Simulation summary

We ran PET-MAD-S 1.6 (machine-learned potential) on a two-dimensional crystal of Ge (remark: without LO-TO splitting) and found that its highest optical phonon frequency at Γ is 337 1/cm.

We ran GGA-PBEsol on tetragonal CuLaOS (P4/nmm, No. 129) ((001)-plane biaxial strain: -2%) (remark: without LO-TO splitting) and found that its highest optical phonon frequency at Γ is 487 1/cm.